First-principles data

Calculations on a phosphorus substitutional on carbon next to a vanadium substitutional on silicon in 4H-silicon carbide (4H polytype, charge 0, spin 1, on the quasi-cubic site of C and the quasi-cubic site of Si, about C3v symmetry, nucleus: C with 4 Si at 1.93 to 1.94 Å and 1 V at 2.47 Å, 2.47 Å from the atom with the most spin) with DD-PBE0 on HSE06 geometries yield a carbon-13 contact hyperfine coupling of -2.44 MHz, a b(¹³C) (where A∥ = a + 2b) of 0.09 MHz and a spin density integrated over the atom's Voronoi cell of 0.027 electrons.